First-principles data

Formula	Space group	System	Functional	Remark	E_surf [J m-2]
rhombohedral Sr2GaSbO6	R-3	(02-21) face	r2SCAN	may be polar	1.38
SiTe	R3m	(11-26) surface	r²SCAN+D4	-	0.42
orthorhombic AgZnGaS3	C222_1	(021) face	r2SCAN	-	0.50
AgInTe2	I-42d	(101) surface	r2SCAN	-	0.30
tetragonal ordered Cd0.5Zn0.5GeP2	I-4	(211) face	r²SCAN+rVV10	-	1.03
chalcopyrite-type ZnSnSb2	-	(101) face	r2SCAN	-	0.59
Hg2GeSiSb4	I-4	(123) surface	r²SCAN+rVV10	-	0.53
Na3HgF6	R3	(10-14) surface	r²SCAN+rVV10	-	0.40
orthorhombic MgCoZn	Imma	(011) face	r2SCAN	-	1.49
tetragonal ordered AlSb0.5P0.5	I-42d	(110) face	r2SCAN	-	0.79
Sc4TeS2	Cmcm	(001) surface	r²SCAN+rVV10	-	1.08
orthorhombic ordered Zr0.75Ti0.25O2	Fmm2	(110) face	r²SCAN+rVV10	-	1.83
rhombohedral Sc2Cu17	R-3m	(10-14) face	r2SCAN	-	1.64
orthorhombic KLi2P	Pmmn	(001) face	r2SCAN	-	0.41
triclinic KMg2FeAlSi3O12	P1	(001) face	r2SCAN	-	0.39
orthorhombic SrSc2O4	Pnma	(001) face	r2SCAN	-	1.22